formula, system, theory, remark, "solute binding energy relative to a substitutional site in bulk Ir, negative if bound [eV]"
Si segregated at the Σ7 (321)[1̄11] symmetric tilt grain boundary in fcc Ir, "lowest-energy interstitial site, one solute atom per 0.83 nm²", r2SCAN, this method missed its lab check, -0.69
P at the coincidence interface of Ir(111) with Ti-terminated TiN(111), "substituting for Ir 1.0 Å from the interface plane, one solute atom per 1.02 nm², matched at 16:13 surface cells, rotated by 13.9°, TiN strained by 0.8% and 0.8%", r2SCAN, "not checked against measurements; an idealized interface, with no sites tried inside the TiN", -0.37